First-principles data

fluorinated monoclinic HfO2(-111), with 18.3 F per nm², C atom (bonded to 2 H and C, and to Hf of the surface) of intact adsorbed AlEt3, coverage 0.76 per nm² / r2SCAN on r2SCAN+rVV10 geometries (remark: the surface is metastable, as it has a lower form; partly dissociated, with a bond stretched by over 18%; a bond of the surface opens) / ground-state QTAIM charge of C: -0.50 e / Bader charge on core-ionised C, counting the hole's positive charge: -1.31 e / Bader electrons gained by the adsorbate upon core-hole creation (overestimates the charge transfer): 0.27
a-SiO2 with F (reconstructed), one impact of a neutral 25 eV Kr atom, at normal incidence onto a 0 K slab, aimed 0.1 Å from the highest Si, flight line 0.89 Å from F (0.8 Å above the top) and 0.10 Å from Si (0.4 Å below the top), depth below the top host atom, heights above it negative / r2SCAN molecular dynamics (remark: the total energy wasn't well conserved; one trajectory, not a mean; a learned potential made the glass) / potential energy change at 347.7 fs: 11.49 eV / potential energy change at 431.7 fs: 10.04 eV
amorphous Ru72B28 with one Ru atom replaced by Ga, mean across local environments, one per site / r2SCAN (remark: not checked against measurements; a learned potential made the glass; some hops end in hardly any well; only 2 sites gave a value; sites were chosen for an easy hop of the host's atom) / activation barrier for a jump into an adjacent vacant Ru site: 0.56 eV
rock-salt PbS, manganese-for-lead substitution / r2SCAN+rVV10 / no. of unpaired electrons for defect charge 0: 5 / local magnetic moment on the Mn atom in charge state 0, within its PAW sphere: 4.42 μB
amorphous ternary oxide containing indium and zinc in a mole ratio of 2 to 1, In atom (bonded to 4 O at 2.03 to 2.09 Å), quenched structure 8, no defects / LAK on r2SCAN geometries (remark: such values missed their lab check, which had only other elements; a learned potential made the glass) / ¹¹⁵In NMR quadrupolar coupling parameter C_Q: 239 MHz
zinc-blende ZnSe in F-43m, Ba on Zn's site / HSE06 / d_min(Ba–Se), q = +2: 3.11 angstrom / displacement of Ba from the lattice site in charge state +2: 1.20 angstrom / d_min(Ba–Se), q = +1: 2.94 angstrom / displacement of Ba from the lattice site in charge state +1: 1.03 angstrom / d_min(Ba–Se), q = 0: 2.89 angstrom / displacement of Ba from the lattice site in charge state 0: 1.00 angstrom
amorphous InGaZnO4 with 6.9 OH groups/nm², Sn atom (in C4H12N2Sn; bonded to 2 N, and to 2 O of the surface) of the adsorbed product of the step O-H* + O-Sn(NMe2)3* → (O)2Sn(NMe2)2* + HNMe2 (earlier: Sn(NMe2)4 binds at O-H and loses NMe2 as HNMe2), adsorbed at an areal density of 0.86/nm² / r2SCAN on r2SCAN+rVV10 geometries (remark: one small patch, and a learned potential made the glass; the surface is metastable, as it has a lower form; the product may have lower forms) / ground-state QTAIM charge of Sn: 2.25 e / Bader charge on core-ionised Sn, counting the hole's positive charge: 2.47 e / Bader electrons gained by the adsorbate upon core-hole creation (overestimates the charge transfer): 0.35
rutile SnO2 in P42/mnm, bismuth-for-tin substitution, charge 0, spin 1/2, about D2h symmetry, nucleus: Sn with 6 O at 2.05 to 2.08 Å, 3.25 Å from the atom with the most spin, mean of 2 alike / r2SCAN on HSE06 geometries (remark: the isotropic part lacks core polarization) / isotropic ¹¹⁹Sn hyperfine coupling constant A_iso: -211 MHz / A_dip(¹¹⁹Sn) (A∥ = A_iso + 2A_dip): 0.65 MHz
bare NiSi(010), in the setting Pnma, whose b is the shortest axis, Cl atom (bonded to Si) of intact adsorbed SiCl2, coverage 0.89 per nm² / r2SCAN ΔSCF on r2SCAN+rVV10 geometries (remark: its lab check passed, but had no case like this; the thin slab distorts; the surface is metastable, as it has a lower form; at best metastable, as a reacted form is lower) / Cl 2p3/2 BE (vs. E_F, one-point calibration to experiment): 199.17 eV
interstitial Mn in amorphous Si2N2O, charge state 0, averaged over cells / r2SCAN (remark: not checked against measurements; a learned potential made the glass; charge or spin leaves the guest in some cells; an electronic state is unsure; the guest binds to a flaw of the glass in some cells; the glass settles at the lowest site, which raises the barrier) / effective migration barrier over 10 Å, measured from the lowest site: 3.05 eV
ordered Hf0.5Zr0.5O2 in Pc, pair made of an yttrium-for-zirconium substitution and a fluorine-for-oxygen substitution, polar orthorhombic polymorph, (001) planes occupied alternately by hafnium and zirconium, defect of net charge 0 at the oxygen position 2.04 to 2.16 Å from 2 Zr and 2.13 Å from 1 Hf / r2SCAN (remark: such values missed their lab check, which had only other elements; the frozen core may make Hf's shifts 10 to 20% too large) / initial-state Hf 4f core-level binding energy shift relative to the pristine crystal for an atom 3.0 Å from the defect center: 0.15 eV
wurtzite ZnO in P63mc, pair made of a sulfur-for-oxygen substitution and a copper-for-zinc substitution, ground-state configuration in each charge state / HSE06 (remark: not checked against measurements) / change in defect formation energy at -1.5% volumetric strain under hydrostatic deformation, charge state +2, Fermi level at the VBM: 304 meV / change in defect formation energy at +1.5% volumetric strain under hydrostatic deformation, charge state +2, Fermi level at the VBM: -308 meV / E_form(ε_biax = -2%) − E_form(ε_biax = 0), (001) plane, q = +2, E_F = E_V: 315 meV / E_form(ε_biax = +2%) − E_form(ε_biax = 0), (001) plane, q = +2, E_F = E_V: -406 meV / ΔE_form (-1% strain, uniaxial stress ∥ [100], q = +2, E_F at VBM, most stable orientation): 22 meV / ΔE_form (+1% strain, uniaxial stress ∥ [100], q = +2, E_F at VBM, most stable orientation): -60 meV
the reaction CHCHCHCCH* → CHCHCH* + CHC* on Al-terminated NiAl(100) / harmonic transition-state theory on r2SCAN+rVV10//rev-vdW-DF2 (remark: the same calculation in rev-vdW-DF2 missed its lab check on barriers) / log10 k_fwd (s⁻¹) at 200 °C: -1.5 / log10 k_fwd (s⁻¹) at 300 °C: 1.0 / log10 k_fwd (s⁻¹) at 400 °C: 2.8 / base-10 logarithm of the per-site reverse rate constant in s⁻¹ at 300 °C and unit coverages: -2.0
interstitial hydrogen in amorphous gallium zinc oxide (Ga:Zn = 1:5), N = 150 atoms, sample 7, E_F − E_CBM = 0, with respect to ½H2 / HSE06 (remark: a learned potential made the glass; the activation energy is too high, to judge by measurements) / formation plus migration energy for long-range diffusion, from the lowest-energy site, charge state +1: 0.36 eV
bare rutile TiO2(110), ordered monolayer of the thiol C12H10S (R-SH → RS* + H*, R = biphenyl-4-yl, H* on a surface anion), 5.23 molecules per nm², 2 per cell / optB88-vdW on rev-vdW-DF2 geometries (remark: this kind of calculation missed its lab check; sensitive to the slab's thickness; such changes were mostly too negative; not every molecule is bonded to the surface; protons moved, so the layer isn't quite the equation's product; may be far off, as the layer closes the slab's gap) / ΔWF upon coating (vacuum-level offset, band bending not included): -0.89 eV
GeSe in non-crystalline form, one Ar atom / PBE0-D3(BJ) on r2SCAN+rVV10 geometries (remark: not checked against measurements; a learned potential made the glass) / median over 5 cells of the minimum solution energy (relative to the free gas, negative if bound): 0.19 eV